DFT results

C<sub>10</sub>H<sub>24</sub>Cu<sub>2</sub>N<sub>4</sub>O<sub>8</sub> (P-1); PBEsol+U+SOC (remark: not the ground state); net magnetic moment μ: 0.04 μB per atom
FeCo2Ni (I-4m2), -1.6% biaxial strain in the (001) plane; HISS (remark: doubtful: the run may have ended in a false, metastable or unconverged electronic or spin state); net magnetic moment μ: 1.76 μB per atom